Compound  Space group  System  Functional  Result  measured
Ga2TaSe5  P1, #1  -  r2SCAN+rVV10  density 5.89 g/cm³; energy above competing phases 31 meV/atom; cohesive energy 4.24 eV/atom  -
MgAl2SiO6  R-3, #148  -  r²SCAN  density 3.88 g/cm³; cohesive energy 6.13 eV/atom  -
TiRu2P3  P21/c  -  r2SCAN+rVV10  density 6.86 g/cm³; energy above competing phases 43 meV/atom; cohesive energy 5.69 eV/atom; states at Fermi level 0.36 per eV per atom  -
KSrTiRuO6  F-43m, #216  -  r2SCAN+U  density 5.19 g/cm³; states at Fermi level 0.032 per eV per atom  -
CuAu2TiSe4  P2/m  -  r2SCAN+rVV10  density 7.74 g/cm³; energy above competing phases 55 meV/atom; cohesive energy 3.94 eV/atom; states at Fermi level 0.14 per eV per atom  -
C11b MoSi2  -  -  r²SCAN  density 6.30 g/cm³; energy above competing phases -147 meV/atom; cohesive energy 5.45 eV/atom; states at Fermi level 0.07 per eV per atom  density 6.3 g/cm³ (C11b)
Cd3SnP2S2  P3m1, #156  -  r2SCAN+rVV10  density 4.65 g/cm³; energy above competing phases 202 meV/atom; cohesive energy 2.86 eV/atom; states at Fermi level 0.36 per eV per atom  -
Sc3TlC  Pm-3m, #221  -  r²SCAN  density 6.25 g/cm³; energy above competing phases -134 meV/atom; cohesive energy 5.12 eV/atom; states at Fermi level 0.06 per eV per atom  -
CuIn3Te5  P3m1, #156  -  r2SCAN+rVV10  density 5.97 g/cm³; energy above competing phases 33 meV/atom; cohesive energy 3.09 eV/atom; states at Fermi level 0.16 per eV per atom  CuIn3Te5 (sphalerite, F-43m): density 5.94 g/cm³ (directly measured, not X-ray)
Ge5Te3  P2_1/m, #11  -  r2SCAN+rVV10  density 5.72 g/cm³; energy above competing phases 65 meV/atom; cohesive energy 3.46 eV/atom; states at Fermi level 0.06 per eV per atom  -
NbMo3Fe4Si3P  Pm  -  r²SCAN  density 7.64 g/cm³; cohesive energy 5.35 eV/atom; states at Fermi level 0.752 per eV per atom  -
Si3BN5  R-3  -  r²SCAN  density 3.05 g/cm³; energy above competing phases 53 meV/atom; cohesive energy 6.15 eV/atom  -
Cd2AsSe4F  P21/m  -  r2SCAN+rVV10  density 5.02 g/cm³; energy above competing phases 98 meV/atom; cohesive energy 2.87 eV/atom  -
Ga2Te  R-3m, #166  -  r2SCAN+rVV10  density 5.14 g/cm³; energy above competing phases 102 meV/atom; cohesive energy 3.03 eV/atom  -
AgGa4P3Se2  R-3m, #166  -  r2SCAN+rVV10  density 5.01 g/cm³; energy above competing phases 275 meV/atom; cohesive energy 3.37 eV/atom; states at Fermi level 0.32 per eV per atom  -
CaPtGa2O5  P1, #1  -  r²SCAN  density 6.71 g/cm³; energy above competing phases 133 meV/atom; cohesive energy 4.98 eV/atom  -
NiZn2Al  P63/mmc  -  r²SCAN  density 6.61 g/cm³; cohesive energy 3.07 eV/atom; states at Fermi level 0.23 per eV per atom  -
NiAs-type NiTe  P63/mmc  -  r²SCAN  density 8.36 g/cm³; energy above competing phases 46 meV/atom; cohesive energy 3.61 eV/atom; states at Fermi level 0.62 per eV per atom  density 8.08 g/cm³ (NiAs type, powder, pycnometry), cohesive energy 3.42 eV per atom (heats of formation)
Mg2SiO4  Fd-3m, #227  -  r²SCAN  density 3.57 g/cm³; cohesive energy 5.80 eV/atom  density 3.55 g/cm³ (γ spinel, 298 K, magnesium end-member)
Bi2O3  I4/m, #87  non-spin-polarized  r²SCAN  density 5.25 g/cm³; cohesive energy 3.67 eV/atom  Bi2O3 (P21/c): cohesive energy 3.61 eV per atom (heats of formation); Bi2O3 (α (bismite), P21/c): density 9.371 g/cm³ (X-ray)
AgCo2O4  P2/m, #10  -  r2SCAN+U  density 5.72 g/cm³; energy above competing phases 82 meV/atom  -
Li3BaHoO4  Pnma, #62  -  r²SCAN  density 5.63 g/cm³; energy above competing phases 70 meV/atom  -
La2AlWN5  P4/nmm, #129  -  r²SCAN  density 6.96 g/cm³; energy above competing phases 309 meV/atom; cohesive energy 5.97 eV/atom  -
AuAlTeO6  C2/m, #12  non-spin-polarized  r²SCAN  density 6.61 g/cm³; cohesive energy 4.23 eV/atom  -